First-principles data

When the etch step (*N)2(*NH)SiF + HF(g) → (*N)2SiF2···*NH2 (HF adding across the Si-N back bond (to *NH), with a neighbouring group of the surface as the proton's relay) on β-phase Si3N4 (0001) surface functionalized with OH at 6.0 groups/nm² and NH at 6.0 groups/nm² (supercell cross-section 1.50 nm²) is calculated with r2SCAN+rVV10 (remark: this method missed its lab check on barriers; the surface is metastable, as it has a lower form), the activation barrier (from the adsorbed state) is 1.26 eV.
We ran optB88-vdW on rev-vdW-DF2 geometries on an ordered monolayer of the carboxylic acid C19H38O2 (R-COOH → RCOO* + ½ H2, R = octadecyl) on Nb(110) (clean surface) (packing density 3.72 molecules/nm², 2 per supercell) (remark: not checked against measurements; a carboxylate has bent over, and binds through its carbon too) and found that its reaction energy per molecule (from the uncoated surface and the gas, negative if favourable) is -5.39 eV.
When the etch step *TiCl + HF(g) → *TiCl-F + H (on 1 O) (HF splitting its H-F bond) on chlorinated rutile TiO2(110), with 2.6 terminal Cl and 2.6 bridging Cl per nm² (1.15 nm² cell) is calculated with HSE06-D3(BJ)//r2SCAN+rVV10 (remark: not checked against measurements; includes the strain of a crowded layer; other bonds change too; sensitive to the slab's thickness; the product isn't quite the equation's), the reaction energy (from the separated reactants to the product) is -1.13 eV.
We ran DFT-LDA on 6L WS2 (AbA BcB AbA BcB CaC BcB) (bottom-up stacking notation, uppercase anions) (remark: not checked against measurements; the LDA lacks long-range dispersion) and found that its interlayer binding energy (per interface) is 12.10 meV/Å².
We ran hybrid DFT (HSE06) on P21/c Hf0.75Zr0.25O2 with 3.12% of the cations replaced by Si (zero external stress, random alloy modelled by one Hf23Zr8SiO64 SQS) (remark: not checked against measurements) and found that its calculated band gap (counting any defect levels) is 5.61 eV.
When a Ga atom (bonded to 5 O; 2.45 Å from the defect) at an O vacancy holding two H (charge +2; as one H on metal and a hydroxyl; the missing O was bonded to 1 In, 1 Ga and 2 Zn; nearest metals Zn at 1.9 Å, Zn at 2.0 Å, Ga at 2.2 Å, In at 2.4 Å and Ga at 3.5 Å) in amorphous In-Ga-Zn-O (In:Ga:Zn = 1:4:1) is calculated with LAK on r2SCAN geometries (remark: such values missed their lab check; a learned potential made the glass; the structure isn't a minimum in HSE06), the quadrupole coupling C_Q of ⁷¹Ga is 19.9 MHz.
When Li on Al's site next to Ti on Al's site in wurtzite AlN (P63mc) (charge +1, spin 1, about C1 symmetry, nucleus: Al with 4 N at 1.86 to 1.89 Å, 1.89 Å from the atom with the most spin) is calculated with hybrid DFT (HSE06) (remark: the ground state is unsure), the net spin on the atom (in its Voronoi cell) is -0.002 electrons, the net s spin on the atom (in its PAW sphere) is -0.003 electrons, the net p spin on the atom (in its PAW sphere) is -0.005 electrons and the net d spin on the atom (in its PAW sphere) is 0.004 electrons.
When Al on Si's site at the C core of the Frank partial of vacancy type in silicon carbide (SiC) (P6_3mc) (4H, 1/4[0001] Burgers vector, ⟨11-20⟩ line, (0001) fault, lowest core configuration found, one defect per 12.3 Å of dislocation line) is calculated with HSE06 on r2SCAN geometries (remark: the same calculation in r2SCAN missed its lab check in Si), the binding energy to the dislocation (positive if they attract, Fermi level 0.74 eV above the valence band) is 1.59 eV and the binding energy to the dislocation (positive if they attract, Fermi level 2.27 eV above the valence band) is 0.84 eV.
When a free-standing 0.87 nm thick (111) film of titanium disilicide (TiSi2) (Fddd) (a the shortest and c the longest lattice parameter, 14-atomic-layer film, Si-terminated top and bottom by a cut 0.28 Å above the next Si layer, N coverage of 4.4 atoms/nm² as an ordered layer on the top face, temperature 300 K, transport direction [1-10], partitioned by atomic-sphere projection) is calculated with DFT (r2SCAN), the share of the ballistic conductance (on the adsorbed N) is 3.8 %, the share of the ballistic conductance (layer 1 from the top, Si) is 2.6 %, the share of the ballistic conductance (layer 2 from the top, Si) is 2.8 %, the share of the ballistic conductance (layer 3 from the top, Si) is 1.8 %, the share of the ballistic conductance (layer 4 from the top, Ti) is 14.5 % and the share of the ballistic conductance (layer 5 from the top, Ti) is 19.0 %.
When Si2Cl6 on the monoclinic HfO2(-111) facet, hydroxylated with 2.3 terminal and 2.3 bridging OH per nm² and carrying 2.3 H2O per nm² (coverage 0.76 per nm², reacted: split into Si2Cl4 (on O) and 2 × Cl (on Hf), 2 Si-Cl bonds opened) is calculated with rev-vdW-DF2//r2SCAN+rVV10 (remark: not checked against measurements; other products may be lower), the reactive adsorption energy from the gas (negative if exothermic) is -2.14 eV.
When the gas-phase dissociative ionization e⁻ + Ge(allyl)Cl3 → Ge(allyl)Cl2 + Cl⁺ + 2 e⁻ is calculated with CCSD(T)//ωB97X-D3(BJ) (remark: not checked against measurements), the thermochemical threshold energy at 0 K is 16.91 eV.
When the fourth TS on the aqueous pathway for H2F3⁻-induced Si–N bond cleavage in the Si(NHSiH3)F2–NHSiH3 cluster representing silicon nitride (3 further explicit waters, etchant at 1 mol/L, associative path; at this point: 2 H transfers) is calculated with ωB97M-V/SMD//B3LYP-D4, the Si-N Wiberg bond order (bond to the leaving group) is 0.56, the intrinsic atomic orbital charge on the central Si is 1.92 e and the intrinsic atomic orbital charge on the leaving N is -1.10 e.
We ran hybrid DFT (HSE06) on a vacant O site near the interface of orthorhombic-phase HfO2(100) on amorphous Al2O3 (o-HfO2, d = 2.1 Å from interface 2, 3 Hf neighbours) (remark: one site in one model) and found that its net spin moment (charge state -1) is 1 μB, its shortest distance across the vacancy, Hf-Hf (charge state -1) is 3.26 Å and its largest Hirshfeld spin of one atom, on Hf (charge state -1) is 0.20 μB.
When an O atom (bonded to 3 In; 3.38 Å from the defect) at interstitial H (charge -1; as H on metal; nearest metals Ga at 1.6 Å, In at 2.9 Å, In at 3.1 Å, Zn at 3.2 Å and In at 3.3 Å) in amorphous In-Ga-Zn-O (In:Ga:Zn = 10:1:1) is calculated with LAK on r2SCAN geometries (remark: such values missed their lab check; a learned potential made the glass; the structure isn't a minimum in HSE06; usually not the lowest form at this charge), the quadrupole coupling C_Q of ¹⁷O is 2.91 MHz.
When an interface-adjacent H interstitial in the SiO2/GaN(1-100) heterostructure (on the a-SiO2 side, 0.1 Å from interface 1, bonds to N: 1 at charge +1, 1 at charge -1) is calculated with hybrid DFT (HSE06) (remark: one site in one model; the H stays a proton, with its electrons on the stack's own atoms), the net spin moment (charge state -1) is 0.00 μB, the length of the H atom's shortest bond, to N (charge state -1) is 1.013 Å and the intrinsic atomic orbital (IAO) charge of the H atom (charge state -1) is 0.30 e.
When the reaction Si-O + HF → Si-F + H-O of one molecule with one Si-O bond in La2Si2O7 (amorphous) (for cleavage of one 1.64 Å bond chosen for its low final-state energy, with attack on Si bound to 4 O and the leaving O bridging 1 Si and 2 La at 96° and 108° to the cleaved bond) is calculated with r2SCAN+rVV10 (remark: barely checked against measurements; a learned potential made the glass; other bonds change too; probably about 0.2 eV too low, to judge by coupled cluster on molecules; the search is unsure in glasses with a metal; the highest of 2 saddles; a higher saddle may lie on the way), the transition-state energy (relative to the free gas and the empty glass) is 0.21 eV.